Computed values

Q: What does HSE06 with spin–orbit coupling give for hole carriers in AlGeP in P3m1, no. 156?
A: The thermoelectric power (TEP) at room temperature with doping of 1e+18 per cubic centimetre is 392 uV/K, the thermoelectric power (TEP) at room temperature with doping of 1e+19 per cubic centimetre is 207 uV/K, the thermoelectric power (TEP) at room temperature with doping of 1e+20 per cubic centimetre is 72 uV/K and the thermoelectric power (TEP) at room temperature with doping of 1e+21 per cubic centimetre is 20 uV/K.

Q: What does HSE06 with spin–orbit coupling give for hole carriers in C$_{2}$H$_{9}$NO$_{6}$P$_{2}$ in P$\bar{1}$, no. 2?
A: The thermoelectric power (TEP) at room temperature with doping of 1e+18 per cubic centimetre is 674 uV/K, the thermoelectric power (TEP) at room temperature with doping of 1e+19 per cubic centimetre is 476 uV/K, the thermoelectric power (TEP) at room temperature with doping of 1e+20 per cubic centimetre is 280 uV/K and the thermoelectric power (TEP) at room temperature with doping of 1e+21 per cubic centimetre is 105 uV/K.

Task: estimate the HSE06 with spin–orbit coupling result for holes in Sn4GeSe5 in I4.
Answer: thermoelectric power (TEP) at room temperature with doping of 1e+18 per cubic centimetre 418 uV/K, thermoelectric power (TEP) at room temperature with doping of 1e+19 per cubic centimetre 226 uV/K, thermoelectric power (TEP) at room temperature with doping of 1e+20 per cubic centimetre 86 uV/K and thermoelectric power (TEP) at room temperature with doping of 1e+21 per cubic centimetre 39 uV/K

Task: estimate the r2SCAN with spin–orbit coupling result for hole carriers in TlClO$_{4}$ in Pnma, no. 62.
Answer: thermoelectric power (TEP) at room temperature with doping of 1e+18 per cubic centimetre 638 uV/K, thermoelectric power (TEP) at room temperature with doping of 1e+19 per cubic centimetre 440 uV/K, thermoelectric power (TEP) at room temperature with doping of 1e+20 per cubic centimetre 245 uV/K and thermoelectric power (TEP) at room temperature with doping of 1e+21 per cubic centimetre 83 uV/K

Task: estimate the r2SCAN with spin–orbit coupling result for conduction-band electrons in Ca$_{4}$LaO(BO$_{3}$)$_{3}$ in Cm, no. 8.
Answer: thermoelectric power (TEP) at room temperature with doping of 1e+18 per cubic centimetre -524 uV/K, thermoelectric power (TEP) at room temperature with doping of 1e+19 per cubic centimetre -332 uV/K, thermoelectric power (TEP) at room temperature with doping of 1e+20 per cubic centimetre -174 uV/K and thermoelectric power (TEP) at room temperature with doping of 1e+21 per cubic centimetre -39 uV/K

Q: What does r2SCAN with spin–orbit coupling give for conduction-band electrons in Cu$_{3}$POSe$_{3}$ in Cm, no. 8 (remark: The undoped crystal's own electrons and holes change the coefficient by 10 μV/K or more up to 10¹⁸ per cm³ at 600 K and up to 10¹⁹ at 900 K, and the second set's often at heavier doping and lower temperature too. Those values hang on the gap, and on giving electrons and holes the same relaxation time. r2SCAN usually makes a gap too narrow. HSE06 gives these bands a gap of 1.28 eV)?
A: The thermoelectric power (TEP) at room temperature with doping of 1e+18 per cubic centimetre is -330 uV/K, the thermoelectric power (TEP) at room temperature with doping of 1e+19 per cubic centimetre is -152 uV/K, the thermoelectric power (TEP) at room temperature with doping of 1e+20 per cubic centimetre is -76 uV/K and the thermoelectric power (TEP) at room temperature with doping of 1e+21 per cubic centimetre is -38 uV/K.

Q: What does HSE06 with spin–orbit coupling give for holes in CuScZrS4 in Imma?
A: The thermoelectric power (TEP) at room temperature with doping of 1e+18 per cubic centimetre is 520 uV/K, the thermoelectric power (TEP) at room temperature with doping of 1e+19 per cubic centimetre is 328 uV/K, the thermoelectric power (TEP) at room temperature with doping of 1e+20 per cubic centimetre is 160 uV/K and the thermoelectric power (TEP) at room temperature with doping of 1e+21 per cubic centimetre is 45 uV/K.

Q: What does r2SCAN with spin–orbit coupling give for electron transport in orthorhombic CdSO4 in Cmcm, no. 63?
A: The thermoelectric power (TEP) at room temperature with doping of 1e+18 per cubic centimetre is -389 uV/K, the thermoelectric power (TEP) at room temperature with doping of 1e+19 per cubic centimetre is -199 uV/K and the thermoelectric power (TEP) at room temperature with doping of 1e+20 per cubic centimetre is -62 uV/K.

Q: What does HSE06 give for hole carriers in β′-As$_{2}$Te$_{3}$?
A: The thermoelectric power (TEP) at room temperature with doping of 1e+18 per cubic centimetre is 506 uV/K, the thermoelectric power (TEP) at room temperature with doping of 1e+19 per cubic centimetre is 312 uV/K, the thermoelectric power (TEP) at room temperature with doping of 1e+20 per cubic centimetre is 144 uV/K and the thermoelectric power (TEP) at room temperature with doping of 1e+21 per cubic centimetre is 47 uV/K.

Q: What does HSE06 with spin–orbit coupling give for holes in Ca2NH in Fd-3m?
A: The thermoelectric power (TEP) at room temperature with doping of 1e+18 per cubic centimetre is 759 uV/K, the thermoelectric power (TEP) at room temperature with doping of 1e+19 per cubic centimetre is 561 uV/K, the thermoelectric power (TEP) at room temperature with doping of 1e+20 per cubic centimetre is 363 uV/K and the thermoelectric power (TEP) at room temperature with doping of 1e+21 per cubic centimetre is 168 uV/K.

Q: What does r2SCAN with spin–orbit coupling give for conduction-band electrons in LiGe$_{2}$N$_{3}$ in Cmc2$_{1}$, no. 36?
A: The thermoelectric power (TEP) at room temperature with doping of 1e+18 per cubic centimetre is -345 uV/K, the thermoelectric power (TEP) at room temperature with doping of 1e+19 per cubic centimetre is -161 uV/K and the thermoelectric power (TEP) at room temperature with doping of 1e+20 per cubic centimetre is -45 uV/K.

Task: estimate the HSE06 with spin–orbit coupling result for hole carriers in MgHg$_{2}$Te$_{3}$ in Cc, no. 9.
Answer: thermoelectric power (TEP) at room temperature with doping of 1e+18 per cubic centimetre 464 uV/K, thermoelectric power (TEP) at room temperature with doping of 1e+19 per cubic centimetre 270 uV/K, thermoelectric power (TEP) at room temperature with doping of 1e+20 per cubic centimetre 106 uV/K and thermoelectric power (TEP) at room temperature with doping of 1e+21 per cubic centimetre 33 uV/K

Q: What does HSE06 with spin–orbit coupling give for conduction-band electrons in Rb$_{2}$Si$_{4}$O$_{9}$ in P6$_{3}$/m, no. 176?
A: The thermoelectric power (TEP) at room temperature with doping of 1e+18 per cubic centimetre is -386 uV/K, the thermoelectric power (TEP) at room temperature with doping of 1e+19 per cubic centimetre is -197 uV/K and the thermoelectric power (TEP) at room temperature with doping of 1e+20 per cubic centimetre is -59 uV/K.

Q: What does HSE06 with spin–orbit coupling give for conduction-band electrons in SnAs$_{4}$Se$_{7}$ in P$\bar{3}$m1, no. 164?
A: The thermoelectric power (TEP) at room temperature with doping of 1e+18 per cubic centimetre is -316 uV/K, the thermoelectric power (TEP) at room temperature with doping of 1e+19 per cubic centimetre is -130 uV/K and the thermoelectric power (TEP) at room temperature with doping of 1e+20 per cubic centimetre is -45 uV/K.

Task: estimate the r2SCAN with spin–orbit coupling result for holes in InSbS3 in Pnma.
Answer: thermoelectric power (TEP) at room temperature with doping of 1e+18 per cubic centimetre 688 uV/K, thermoelectric power (TEP) at room temperature with doping of 1e+19 per cubic centimetre 490 uV/K, thermoelectric power (TEP) at room temperature with doping of 1e+20 per cubic centimetre 295 uV/K and thermoelectric power (TEP) at room temperature with doping of 1e+21 per cubic centimetre 118 uV/K

Q: What does HSE06 with spin–orbit coupling give for hole carriers in K$_{2}$Pt(CN)$_{6}$ in P$\bar{3}$1m, no. 162 (remark: The holes are so heavy that they may hop rather than move in bands, which the calculation assumes)?
A: The thermoelectric power (TEP) at room temperature with doping of 1e+18 per cubic centimetre is 746 uV/K, the thermoelectric power (TEP) at room temperature with doping of 1e+19 per cubic centimetre is 548 uV/K, the thermoelectric power (TEP) at room temperature with doping of 1e+20 per cubic centimetre is 348 uV/K and the thermoelectric power (TEP) at room temperature with doping of 1e+21 per cubic centimetre is 141 uV/K.